According to revPBE, a neutral Zr vacancy defect in t-O2Zr (24-site supercell, μ_Zr at the Zr-rich limit) (remark: doubtful: it includes the strain energy of another functional's geometry) has a defect formation energy of 15.43 eV.